Crystal, Space group, System, Method, Remark, Result
the reaction CHNH* → CNH* + H* on Si-terminated HfSi(210) (axes b < c < a), -, -, rev-vdW-DF2, this method missed its lab check, "intrinsic activation energy of the surface step, from the adsorbed reactant 0.86 eV"
AlN, -, "arsenic substituting for aluminum (AsAl), charge -1, spin 1/2, about Cs symmetry, nucleus: Al with 4 N at 1.82 to 1.91 Å, 3.43 Å from the atom with the most spin", DFT-HSE06, this charge is never the stable one, ²⁷Al quadrupolar coupling constant -4.54 MHz; electric field gradient asymmetry parameter 0.28; spin density integrated over the atom's Voronoi cell 0.007 electrons; l = 0 projected spin population in the atom's PAW sphere -0.001 electrons; Np↑ − Np↓ in the atom's PAW sphere 0.001 electrons; d-projected spin magnetization within the atom's PAW sphere 0.002 electrons
"MoSi2 (C11b), (112)[1-10] symmetric tilt GB, Ti on Si site", -, one solute atom per 0.82 nm², DFT-r2SCAN, not checked against measurements, "change in ideal work of separation per segregant atom, Rice-Wang thermodynamic model, segregant at its most favourable site on either fracture surface (negative if embrittling) 0.13 eV; solute-induced change in work of separation, with the solute at its most stable site on either fracture surface 0.03 J/m²; energy to transfer the solute from a substitutional site in bulk MoSi2 to its most stable site on either fracture surface -1.15 eV"
gas-phase reaction In(dmap) + H2O → In(OH) + Hdmap, -, dmap: 1-dimethylamino-2-propoxo, PBE0-D3(BJ), -, "size of the imaginary frequency along the reaction coordinate at the transition state 691 cm⁻¹; O-H distance of the breaking bond at the TS 1.200 angstrom; In-O distance of the breaking bond at the TS 2.337 angstrom; interatomic distance between oxygen and hydrogen in the transition state, for the bond that forms 1.212 angstrom; interatomic distance between indium and oxygen in the transition state, for the bond that forms 2.336 angstrom"
"polar orthorhombic HfO2 (No. 29) with Y on 6.25% of cation sites, filling adjacent cation planes perpendicular to the b axis one after another, and compensating vacancies on 1.56% of O sites", -, "stress-free, Hf30Y2O63 cell, lowest unconstrained path found for polarization reversal in 32 formula units", HSE06 on r²SCAN+rVV10 geometries, not checked against measurements, activation barrier for ferroelectric switching 48.1 meV per formula unit
gas-phase dissociative electron attachment e⁻ + nBuOH → CH3CH2CH2CH2O + H⁻, -, parent molecule: 1-butanol, r²SCAN-D4//ωB97X-D3(BJ), not checked against measurements, thermochemical threshold at 0 K 3.44 eV
the reaction O2* → 2 O* on Ir(111) precovered with 1.9 acac per nm², -, "1.61 nm² cell, acac: acetylacetonate", rev-vdW-DF2, not checked against measurements; an adsorbed state may be short-lived, reaction energy with each species adsorbed separately -2.10 eV
"bare tetragonal W2N(001), of the β-Mo2N type", -, "(dimethylamino)trimethylsilane adsorbed, 1.46 nm² cell", r²SCAN+rVV10, the slab has a lower form, "dipole moment change per cell upon adsorption (positive end outward = positive) 0.80 e Å; work-function shift on adsorption -0.98 eV; ZPE correction to E_ads 0.03 eV; harmonic entropy change of adsorption, ΔS_ads(250 °C, 1 bar) -226 J/(mol K)"
pre-reaction adduct in the vapor-phase ligand substitution TiCl4 + SiH3N(CH3)2 → Ti(N(CH3)2)Cl3 + SiH3Cl, -, singlet, ωB97M-V//ωB97X-D3(BJ), not checked against measurements, ΔH(298 K) relative to separated reactants -47.0 kJ/mol
4H-SiC, -, "migration of the As(Si)–V(Si) pair, path: the lowest for long-range travel within one plane, charge -2", DFT-r2SCAN, not checked against measurements, activation energy for migration 2.95 eV
"a-InGaZnO4 (low density, 4.75 g/cc)", -, metal with a share of the trapped electrons at an O vacancy holding one H (charge -1; with two electrons trapped on metals), HSE06 ΔSCF on r²SCAN geometries, "not checked against measurements; a learned potential made the glass; without the cell's charged background, about 0.2 eV higher per unit of positive charge; some sites may ionize in a larger cell; most sites are probably less stable than at charge +1", "average Zn 2p binding energy shift for 4 sites occupied by Zn, with respect to the Zn average in the defect-free film -0.29 eV; Zn 2p BE shift vs. the defect-free film's Zn mean (lowest of 4 Zn sites) -0.98 eV; XPS binding-energy shift of Zn 2p from the zinc average in the defect-free film (highest value among 4 sites where the probed atom is Zn) 0.41 eV"
first transition state in the aqueous oxidation of the Si-H bond of Si(NH2)3-H (a cluster model of hydrogen-rich nitride or polysilazane) by H2O2, -, "3 further explicit waters, etchant at 1 mol/L, multistep oxidation; at this point: Si-O forms", B3LYP-D4/C-PCM, the vibrations don't confirm a saddle, "d(Si–H) for the bond to the leaving group 1.471 angstrom; magnitude of the unstable-mode frequency 29 cm⁻¹; silicon–oxygen separation along the forming bond 2.902 angstrom; ∠(forming bond, bond to LG) 69 degrees"
Ru(0001) (clean surface), -, "(cyclopentadienyl)tris(dimethylamido)hafnium adsorbed, 1.01 nm² cell", RPBE//r²SCAN+rVV10, not checked against measurements; crowded by its periodic images, "adsorption energy for molecular (undissociated) adsorption, negative if favourable 1.02 eV"
"otherwise clean Si(001)-2×1, strained by +3.0% in its plane", -, "reaction SiH2* → SiH* + H* (decomposition of an adsorbed fragment; the group's H moves to a surface Si atom that is two bonds from its site) bridging the two atoms of one dimer (Si and Si), 2.51 nm² cell", transition-state theory on HSE06-D3(BJ)//r²SCAN+rVV10, r2SCAN+rVV10 missed its lab check on barriers; a bare dimer is flat rather than buckled in some state; on this stretched face a flat dimer may be lower; the path was followed in a higher electronic state, log10 of the rate constant in s⁻¹ at 400 °C 4.1; log10 of the rate constant in s⁻¹ at 600 °C 6.1; log10 of the rate constant in s⁻¹ at 800 °C 7.4; log10 of the rate constant in s⁻¹ at 1000 °C 8.3
conversion of adsorbed CH3C(CH2)N and adsorbed oxygen into adsorbed CH3C(CH)N and adsorbed OH on Ni(111), -, -, r²SCAN+rVV10//rev-vdW-DF2, not checked against measurements, reaction energy with each species adsorbed separately -0.04 eV
a-InGaZnO (In:Ga:Zn = 2:1:1), -, "O atom (bonded to 1 In, 1 Ga and 1 Zn; 2.46 Å from the defect) at an O vacancy holding two H (charge +2; as one H on metal and a hydroxyl; the missing O was bonded to 3 In and 1 Zn; nearest metals Zn at 1.8 Å, In at 2.1 Å, In at 2.4 Å, In at 2.4 Å and Ga at 3.8 Å)", LAK on r²SCAN geometries, such values missed their lab check; a learned potential made the glass, oxygen-17 quadrupolar coupling C_Q 4.83 MHz
bare monoclinic WO3(001) substrate, -, "ordered monolayer of the thiol C8H18S (R-SH → RS* + H*, R = octyl, H* on a surface anion)", r²SCAN+rVV10 on rev-vdW-DF2 geometries, "this kind of calculation missed its lab check; at one density or more, protons moved, so the layer isn't quite the equation's product", grafting density that minimizes the energy per molecule (candidates 1.84 and 3.69) 3.69 molecules/nm²
W(110) (clean surface), -, "reaction SiMe(NMe2)3 → SiMe(NMe2)2* + NMe2* (SiMe(NMe2)3 = tris(dimethylamino)(methyl)silane), 1.13 nm² cell, gas at 10 Pa", transition-state theory on rev-vdW-DF2//r²SCAN+rVV10, this method missed its lab check on sticking probabilities, "base-10 logarithm of the per-site net rate in s⁻¹ at 150 °C, assuming no competing reactions 4.3; base-10 logarithm of the per-site net rate in s⁻¹ at 250 °C, assuming no competing reactions 4.2; base-10 logarithm of the per-site net rate in s⁻¹ at 350 °C, assuming no competing reactions 4.2; base-10 logarithm of the per-site net rate in s⁻¹ at 450 °C, assuming no competing reactions 4.1"
the gas-phase reaction Ta(NEt)(OiPr)3 → Ta(NEt)H(OiPr)2 + Me2CO, -, -, r²SCAN-D4//PBE0-D3(BJ), not checked against measurements, ΔH_298K for the reaction 201.0 kJ/mol
the first intermediate in the aqueous cleavage of the Si-N bond of Si(NH2)2F-NHSiH3 (a cluster model of silicon nitride) by HF2⁻, -, "3 further explicit waters, etchant at 1 mol/L, associative path; at this point: adduct", ωB97M-V/SMD//B3LYP-D4, -, Si-N WBO (bond to leaving group) 0.78; IAO net charge q(Si) of the central atom 1.86 e; q_IAO(leaving N) -1.18 e
elementary step TiF3* + * → TiF2* + F* on C54-TiSi2(111) with Si termination, -, -, optB88-vdW//rev-vdW-DF2, this method puts whole depositions too far uphill, reaction energy with each species adsorbed separately 0.34 eV
Si2N2O, Cmc21, "Al on Si's site next to interstitial H, charge 0", DFT-r2SCAN, -, Bader charge of one Si atom 2.8 Å from the defect center 3.13 e; Bader charge of one O atom 2.8 Å from the defect center -1.64 e; Bader charge of one O atom 3.0 Å from the defect center -1.64 e; Bader charge of one Si atom 3.0 Å from the defect center 3.12 e; Bader charge of one N atom 3.0 Å from the defect center -2.31 e; Bader charge of one N atom 3.2 Å from the defect center -2.31 e
amorphous SiO2 with 4.1 OH per nm², -, "C atom (in a molecule with no bond to the surface; bonded to 3 H and C; one of 2 alike) of intact adsorbed SiMe3(NEt2), coverage 0.69 per nm²", PBEsol ΔSCF on r²SCAN+rVV10 geometries, "its lab check passed, but had no case like this; one small patch, and a learned potential made the glass; the surface is metastable, as it has a lower form; at best metastable, as a reacted form is lower", "C 1s binding energy (referenced to the vacuum level of the adsorbate-free surface, calibrated to one measured line) 290.69 eV"
gas-phase dissociative electron attachment e⁻ + nBu → nPr + CH2⁻, -, parent molecule: butyl radical, ωB97M-V//ωB97X-D3(BJ), not checked against measurements, thermochemical threshold at 0 K 3.55 eV
gaseous Rh(OMe)2⁻, -, "triplet, rearranged, anion of: dimethoxorhodium", PBE0-D3(BJ)//ωB97X-D3(BJ), -, electronic energy difference (singlet minus triplet) 0.38 eV
"wurtzite AlN with 8.33% In on the cation sublattice, the In atoms occupying only every other basal plane", -, "stress-free, Al44In4N48 cell", r²SCAN+rVV10, -, average volume per cation 21.48 Å^3; c/a axial ratio 1.606; mean wurtzite internal parameter u 0.3809
the 180° domain wall on (10-10) in R3c LiTaO3, -, "the X wall, at +1% biaxial strain across the polar axis", DFT-r2SCAN, -, 2ξ (tanh wall profile) 2.4 angstrom
"surface reaction AlI2_ads → AlI_ads + I_ads on NiAl(110), Al/Ni termination", -, -, RPBE//rev-vdW-DF2, -, "intrinsic activation energy of the surface step, from the adsorbed reactant 0.12 eV"
wurtzite Al0.67Sc0.33N with Y on 16.7% of the cation sites, -, "(0001) film at +2% biaxial strain, one quasi-random Al24Sc16Y8N48 cell", r²SCAN+rVV10, this method missed its lab check, optical dielectric constant normal to the c-axis 5.46; optical dielectric constant along the c-axis 5.73
first transition state in the aqueous cleavage of the B-O bond of BF2-OSi(OH)3 (a cluster model of borosilicate glass) by HF, -, "3 further explicit waters, etchant at 1 mol/L, associative path; at this point: B-F forms and H transfer", ωB97M-V/SMD//B3LYP-D4, -, B-O WBO (bond to leaving group) 1; IAO net charge q(B) of the central atom 1.11 e; q_IAO(leaving O) -0.88 e; WBI of the forming B–F bond 0.15
isolated neutral C–Re diatomic system, -, "lowest electronic state found, relative to the separate atoms", scalar-relativistic Hartree-Fock, "not checked against measurements; lacks spin-orbit coupling, which matters here", two-body interaction energy at 0.8 Å separation 127.8 eV; two-body interaction energy at 0.9 Å separation 74.33 eV; two-body interaction energy at 1 Å separation 42.08 eV; two-body interaction energy at 1.1 Å separation 23.18 eV; two-body interaction energy at 1.2 Å separation 12.02 eV; two-body interaction energy at 1.3 Å separation 5.469 eV
gaseous Si(vinyl), -, name: vinylsilicon, binary-encounter-Bethe (BEB) theory on Hartree-Fock orbitals with an ωB97M-V threshold, not checked against measurements, total electron ionization cross section at 50 eV 8.89 Å²; total electron ionization cross section at 70 eV 8.91 Å²; total electron ionization cross section at 100 eV 8.29 Å²; total electron ionization cross section at 200 eV 6.20 Å²; total electron ionization cross section at 500 eV 3.48 Å²; total electron ionization cross section at 1000 eV 2.07 Å²